* clean Si(001)-2×1, band of the antisymmetric Ge-H stretch of GeH3 bonded to Si (2 modes per cell) at the reacting site after the step GeH4(g) → GeH3* + H* (at the two atoms of one dimer (bare Si and bare Si)), 2.4 nm² cell: r2SCAN+rVV10 (remark: not checked against measurements; this method's intensities are noisy on Si and Ge, and weak ones by twofold or more; the product may have lower forms) infrared intensity (per cell, field normal to the surface) 15 km/mol
* SiO₂(101) (α-cristobalite, 4.9 single silanols/nm²), band of the bend of OH bonded to Hf and Si (one mode per cell) at the reacting site after the step O-H* + HfCl4 → O-HfCl3* + HCl, 1.6 nm² surface cell: rev-vdW-DF2 (remark: not checked against measurements; the product may have lower forms) infrared intensity (per cell, field normal to the surface) 110 km/mol